{"compound": "Sr₆Ni₅O₁₅", "space_group": "R32", "method": "r2SCAN+U", "bulk modulus K [GPa]": 117}
{"compound": "KMn₂HTe₂", "space_group": "P4/mmm", "method": "HSE06", "theoretical Eg [eV]": 0.7}
{"compound": "Ba₃Al₂Sb₄", "space_group": "Fdd2", "method": "r²SCAN", "rigidity modulus [GPa]": 18, "Young's modulus [GPa]": 46}
{"compound": "BaSeF", "space_group": "C2/m", "method": "r²SCAN", "volume per atom [Å^3/atom]": 25}
{"compound": "Mg2Hg", "space_group": "R-3m", "method": "r2SCAN, for the best-conducting or the mean polarisation", "lowest plasmon excitation energy (polarization-averaged or polarized along the best-conducting direction) [eV]": 9.75}
{"compound": "Mg2AlN2", "space_group": "P-3m1", "method": "r2SCAN+rVV10", "theoretical Eg [eV]": 0.0}
{"compound": "bismuth sulfide (Bi₂S₃)", "space_group": "C2/m", "method": "an optimally tuned hybrid (PBE-based)", "SR exact-exchange weight from optimal tuning [%]": 18.2, "spread of the Wannier function used for tuning [Å²]": 4.00}
{"compound": "SrAu₂O₄", "space_group": "I4₁/a", "method": "r²SCAN", "calculated density [g/cm3]": 9.21, "E_hull (compound itself excluded from the hull) [meV per atom]": -219, "crystal binding energy relative to isolated atoms [eV/atom]": 4.07}
{"compound": "KNaCaHgBiP", "space_group": "Pmc21", "method": "r2SCAN+rVV10", "formation enthalpy [eV/atom]": -0.6}
{"compound": "VBe2C2", "space_group": "P63/mmc", "method": "r²SCAN", "calculated density [g/cm3]": 4.04, "crystal binding energy relative to isolated atoms [eV/atom]": 5.81, "density of states at the Fermi energy [per eV per atom]": 0.207}
{"compound": "La3IrO7", "space_group": "Cmcm", "method": "r²SCAN", "volume per atom [Å^3/atom]": 15}
{"compound": "BeAsP", "space_group": "P4₁2₁2", "method": "HSE06", "theoretical lowest direct bandgap [eV]": 2.07, "calculated density [g/cm3]": 3.56, "E_hull (compound itself excluded from the hull) [meV per atom]": 27}